First-principles data

Within TASK, Mg_Ga with an additional H near the a-SiO2/a-InGaZnO4 interface, model 2 (3.9 Å into the a-InGaZnO4 from interface 1) (remark: one site in one model; one charge is only metastable; the glass itself may hold the carrier; involves a charge at which the stack's own anions bond to each other; the same calculation in HSE06 missed its lab check) is found to have an Et − Ev (+2/+1), a-InGaZnO4 of -0.02 eV and an Et − Ev (+2/0), a-InGaZnO4 of -0.10 eV.